Simulation summary

Crystal, Space group, Case, Theory, Remark, Result
B11 TiAg, P4/nmm, "Mn substituting for Ti, 1 in 16", PBEsol+DMFT, -, maximum PM-phase persistent d-shell moment 3.299 Bohr magnetons; largest instantaneous d-shell moment m_inst 3.517 Bohr magnetons
Mg4SnSiO8, "C2/m, No. 12", -, DD-RSH-CAM+SOC, -, calculated largest energy gap near the Fermi level 7.106 eV; calculated HOMO-LUMO gap 7.106 eV
(001)-oriented Pt5Ni7 surface, "C2/m, No. 12", 16.4 Å thick film, GGA-PBEsol, -, work function 5.3 eV
CaMgP2Se6, "R3, No. 146", "2D sheet, layer count 1", MGGAC, -, mh* (harmonic average over directions) 0.992 m0
Co2Cu4AgAl, "Pmm2, No. 25", -, EAM (force field), -, bulk modulus K 107 GPa
(100)-oriented WV2IrO8 surface, "Imm2, No. 44", 9.8 Å thick film, vdW-DF-C09, -, "near-Fermi-level density of states (DOS, window half-width ≈ 0.2 eV) 0.232 states/eV per atom; spin polarization ratio near the Fermi energy 19.81 %; highest spin moment of any atom 1.444 Bohr magnetons"
KNaWO2F4, P4/nmm, "neutral O vacancy (site 1 of 2), 36-atom cell", r²SCAN, -, net spin magnetization integrated over the cell 2 Bohr magnetons; highest spin moment of any atom 0.421 Bohr magnetons
Ba4SeTe3, "Pmmm, No. 47", "neutral Ba vacancy (V_Ba) (site 1 of 3), 32-site supercell", r2SCAN+D3(BJ)-ATM, "doubtful: the moment doesn't fit the electron count, so bands are partly filled on this k-mesh", net spin magnetization integrated over the cell 1.048 Bohr magnetons; highest spin moment of any atom 0.282 Bohr magnetons